crystal & symmetry & system & functional & remark & result \\
\hline
wz-GaN with a cation-site Lu concentration of 16.7% & - & (0001) film, +2% biaxial strain, one Ga$_{40}$Lu$_{8}$N$_{48}$ SQS, single-domain & DFT-PBEsol & not checked against measurements & piezoelectric stress constant e33 1.69 C m⁻²; piezoelectric stress constant e31 -0.38 C m⁻²; piezoelectric stress constant e15 -0.18 C m⁻²; e31,f -1.08 C m⁻² \\
(1 1 $\bar{2}$ 10)/(1 1 $\bar{2}$ 10) symmetric tilt interface with common [1$\bar{1}$00] axis between two grains of hcp Ru & - & - & DFT-PBEsol & the same calculation in r2SCAN missed its lab check & grain boundary energy 2.247 J/m² \\
wurtzite Al0.67Sc0.33N with Mg on 8.33% of the cation sites and Ti on 8.33% of the cation sites & - & stress-free, one quasi-random Al24Sc16Ti4Mg4N48 cell & DFT-PBEsol & - & κ$_{⊥}$ (static, perpendicular to c, fixed strain) 10.82; ε$_{zz}$ (static, z ∥ c) at constant strain 19.44 \\
SiO$_{2}$ (amorphous) & - & reaction Si-O + H2S → Si-SH + H-O of one molecule with one Si-O bond, single typical site, bond length 1.62 Å, target Si coordination: 4 O, leaving O coordination: 2 Si, bond angle at O: 128°, molecule alongside but not yet reacted & r2SCAN+rVV10 & a learned potential made the glass & Si(attacked)–O(leaving) distance 1.62 Å; r(Si_attacked–S_molecule) 3.70 Å; distance between the S of the molecule and the transferred H 1.33 Å; distance d(O–H) between the leaving and transferred atoms 1.92 Å \\
the reaction Al(CH3)Cl2* → AlCl2* + CH3* on Rh(211) & - & - & harmonic transition-state theory on RPBE//rev-vdW-DF2 & - & base-10 logarithm of the forward reaction rate constant in s⁻¹ at 200 °C 12.1; base-10 logarithm of the forward reaction rate constant in s⁻¹ at 300 °C 12.2; base-10 logarithm of the forward reaction rate constant in s⁻¹ at 400 °C 12.2; log10 of the backward rate constant in site⁻¹ s⁻¹ at 300 °C and unit coverages 7.3; log10 of the reactive sticking probability at 300 °C 0.0 \\
amorphous InGaZnO4 (cooled at 3 K/ps) & - & O atom (neighbours Zn at 2.13 Å (which has 4 O), In at 2.16 Å (5 O), In at 2.16 Å (4 O), In at 2.28 Å (5 O); 2.83 Å from the defect) at an O vacancy (charge +2; the missing O was bonded to 3 In; nearest metals In at 2.2 Å, In at 2.3 Å, In at 2.4 Å, Zn at 2.8 Å and Ga at 3.4 Å) & HSE06 on r2SCAN geometries & such values missed their lab check; a learned potential made the glass; includes a lasting rearrangement of the glass & ¹⁷O quadrupole coupling constant (C_Q) -3.45 MHz; quadrupolar asymmetry 0.89 \\
Si & Fd$\bar{3}$m & (111) cleavage through a layer of substitutional Sb on Si sites, Sb areal density 1.95 nm⁻², i.e. 1 per 4 in-plane primitive cells, uncharged cell, interlayer spacing 2.36 Å at the cut & HSE06 on r2SCAN geometries & not checked against measurements; may depend on the slab's thickness; less certain, as the guest may lift the face's reconstruction & change in relaxed work of separation per Sb atom (bulk-to-surface segregation energy, negative if embrittling) -2.00 eV; change in relaxed work of separation ΔW$_{sep}$/W$_{sep}$,0 relative to the pure crystal -20.4 %; energy per unit cross-sectional area to cleave into two relaxed surfaces 2.43 J/m² \\
monoclinic HfO2 & P21/c & interstitial B, charge 0, spin 1/2, about C1 symmetry, nucleus: O with 1 B at 1.50 Å and 3 Hf at 2.11 to 2.35 Å, 1.5 Å from the atom with the most spin & DFT-HSE06 & this charge is never the stable one & ¹⁷O isotropic hyperfine coupling constant -25.7 MHz; ¹⁷O axial hyperfine parameter b with A∥ = a + 2b -10.2 MHz; Voronoi spin population of the atom 0.073 electrons; s-orbital spin population in the atom's PAW sphere 0.003 electrons; net p-electron spin within the atom's projector augmented-wave sphere 0.036 electrons \\
InMe3 adsorbed on AlN(0001), with NH2 on three in four of the top Al atoms and NH3 on the rest & - & coverage 1.00 per nm², intact & ωB97M-V//r2SCAN+rVV10 & not checked against measurements; the slab has an unscreened polarization field & adsorption energy E$_{ads}$ (negative = exothermic) -0.92 eV \\
Ti(CH3CH(CH3)O)3(CH3C(CH3)O) adsorbed on Al-terminated γ-TiAl(110) & - & - & rev-vdW-DF2 & - & longest C-O bond length in the adsorbate 1.50 Å \\
the reaction Ru(CH3)F4* → RuF4* + CH3* on Al-terminated RuAl(100) & - & - & harmonic transition-state theory on rev-vdW-DF2 & this method missed its lab check on barriers; further bonds break past the saddle & base-10 logarithm of the forward reaction rate constant in s⁻¹ at 200 °C -12.4; base-10 logarithm of the forward reaction rate constant in s⁻¹ at 300 °C -8.0; base-10 logarithm of the forward reaction rate constant in s⁻¹ at 400 °C -4.9; log10 of the backward rate constant in site⁻¹ s⁻¹ at 300 °C and unit coverages -11.0 \\
5-layer stack of WSe2 in AbA BcB CaC BcB CbC stacking & - & registry given bottom first, anions in caps & DFT (LDA) & not checked against measurements & computed energy gap 0.96 eV \\
the Σ35 (513)[11-2] symmetric tilt grain boundary in diamond-cubic Ge & - & - & DFT-HSE06 & not checked against measurements & grain boundary energy 0.377 J/m² \\
the gas-phase dissociative ionization e⁻ + Ni(CO)2(NCMe) → Ni(CO)(NCMe) + CO⁺ + 2 e⁻ & - & NCMe: acetonitrile & B2GP-PLYP-D3(BJ)//ωB97X-D3(BJ) & not checked against measurements & 0 K thermochemical threshold energy 15.52 eV \\
clean Ir(111) surface & - & Br atom (bonded to 3 Ir of the surface; one of 2 alike) of reacted Br2 (split into 2 × Br (on Ir)), coverage = 0.98/nm2 & PBEsol ΔSCF on r2SCAN+rVV10 geometries & not checked against measurements; other products may be lower & Br 3d5/2 binding energy plus the adsorbate-free surface's work function, minus the same level's binding energy for Br bonded to Br in gas-phase Br$_{2}$ -2.47 eV \\
a-InGaZnO (In:Ga:Zn = 2:2:1) & - & O atom (bonded to 3 In and 1 Ga at 1.84 to 2.40 Å), sample 3, generated by quenching, no defect introduced & DFT-r2SCAN & such values missed their lab check; a learned potential made the glass & ¹⁷O quadrupole coupling constant (C_Q) 1.01 MHz; quadrupolar asymmetry 0.66 \\
a-Ga$_{2}$O$_{3}$ & - & Ga atom (neighbours O at 1.82, 1.83, 1.87 and 1.88 Å; nearest metal Ga at 2.90 Å; 4.58 Å from the defect) at an O vacancy holding one H (charge 0; as H on metal; the missing O was bonded to 4 Ga; nearest metals Ga at 1.6 Å, Ga at 2.0 Å, Ga at 2.2 Å, Ga at 2.2 Å and Ga at 3.3 Å) & LAK on r2SCAN geometries & a learned potential made the glass; it may ionize in a larger cell; this form is never the stable one in HSE06 & s-orbital spin population in the atom's PAW sphere 0.005 electrons; α minus β p-electron population in the atom's PAW sphere 0.005 electrons; d contribution to the atomic spin moment inside the PAW sphere 0.001 electrons \\
clean (110)-oriented NiAl surface & - & surface Ni atom (bonded to H, 6 Al and 4 Ni, and to Si of the adsorbate; level with the adsorbate-free surface's top heavy atom; one of 2 alike) beside intact adsorbed SiH2(NMe2)2, coverage = 1.08/nm2 & PBEsol ΔSCF on r2SCAN+rVV10 geometries & its lab check passed, but had no case like this & Ni 2p3/2 binding energy (referenced to the Fermi level, calibrated to one measured line) 853.33 eV; binding energy offset of the nickel 2p3/2 photoemission peak from the substrate's own peak 0.46 eV \\
Al3Ir & P63/mmc & off-center O on Al's site, the 2b Al site & r2SCAN + defect scattering theory & not checked against measurements; the lattice has imaginary phonons in one or more functionals & isotropic average of the dilute-limit defect resistivity per at.% 82.5 μΩ cm per at.%; a-axis residual resistivity per atomic percent in the dilute limit 93.0 μΩ cm per at.%; residual resistivity increase per at.% of defects along [001], dilute limit 61.5 μΩ cm per at.% \\
ligand-transfer intermediate in the gas-phase reaction BF3 + AlCl3 → BClF2 + AlCl2F & - & singlet, with both the reactant and the product bonds & PW6B95-D3(BJ)//ωB97X-D3(BJ) & not checked against measurements & H$_{rel}$ (298 K, separated reactants as zero) -36.8 kJ mol⁻¹ \\
gas-phase ion-pair formation e⁻ + Ir(hfac)(CO)2 → Ir(CO)2⁺ + hfac⁻ + e⁻ & - & hfac: hexafluoroacetylacetonato & PBE0-D3(BJ)//ωB97X-D3(BJ) & not checked against measurements; a ground state's spin is unsure & 0 K thermochemical threshold energy 9.16 eV \\
hydroxylated α-Al$_{2}$O$_{3}$(0001) (15.3 bridging OH/nm²) & - & band of the antisymmetric Si-C stretch of CH3 bonded to Si (mixed with the rock of CH3 bonded to Si; 2 modes per cell) at the reacting site after the step O-H* + SiMe3Cl → O-SiMe3* + HCl, slab model with a cell area of 1.4 nm² & r2SCAN+rVV10 & such values missed their lab check in r2SCAN+rVV10; the product may have lower forms & ω$_{harm}$ (intensity-weighted mean) 670 cm^-1 \\
reaction iPr-amd* → CH3CH(CH3)NC(CH2)NCH(CH3)CH3* + H* on Ni/Si-terminated NiSi(111) & - & iPr-amd: N,N'-diisopropylacetamidinate & harmonic transition-state theory on optB88-vdW//rev-vdW-DF2 & the same calculation in rev-vdW-DF2 missed its lab check on barriers & base-10 logarithm of the forward reaction rate constant in s⁻¹ at 200 °C 0.4; base-10 logarithm of the forward reaction rate constant in s⁻¹ at 300 °C 2.7; base-10 logarithm of the forward reaction rate constant in s⁻¹ at 400 °C 4.3; log10 of the backward rate constant in site⁻¹ s⁻¹ at 300 °C and unit coverages 3.5 \\
gaseous WFCl2 & - & name: dichlorofluorotungsten & ωB97M-V//ωB97X-D3(BJ) & the doublet is spin-contaminated, so the true gap may differ much & electronic energy difference E(doublet) − E(quartet) 0.31 eV \\
[Cu(HPO$_{4}$)(H$_{2}$O)$_{4}$] in water & - & square pyramidal, doublet, ligand bound by 1 phosphoryl O, protonated at phosphoryl O; ligand, in any protonation state: phosphate & ωB97M-V/SMD//B3LYP-D4 with no outer waters & - & Cu charge in Knizia's intrinsic atomic orbital scheme 1.45 e; q$_{IAO}$(HPO$_{4}$ ligand) -1.61 e; average intrinsic atomic orbital (IAO) charge per coordinated water molecule 0.04 e; intrinsic atomic orbital (IAO) charge of the most positive hydrogen 0.443 e; spin density condensed to the copper atom 0.77 \\
the gas-phase dissociation InOCl⁻ → InCl + O⁻ & - & - & ωB97M-V//ωB97X-D3(BJ) & not checked against measurements & fragmentation energy at 0 K 2.72 eV \\